## AlAsSiSe [P3m1], +2% uniaxial strain along [11-20]
PET-MAD-S 1.6+D3(BJ) (machine-learned potential) results
remark: without LO-TO splitting
highest optical phonon frequency at Γ: 490 cm-1

## Cs3WO3F3 [R3, rhombohedral]
r2SCAN+D3(BJ) results
calculated minimum direct energy gap: 5.093 eV

## Cu3In [I4/mmm, tetragonal], on the lattice of Cu3Al
HSE12 results
calculated energy band gap: 0.00 eV

## ZrCu2Ga [Fm-3m, cubic], -2.25% uniaxial strain along [111], other dimensions held
r2SCAN meta-GGA results
average nearest-neighbor distance: 2.603 Å
shortest Zr nearest-neighbour distance: 2.642 Å
maximum first-shell bond length around zirconium: 2.661 Å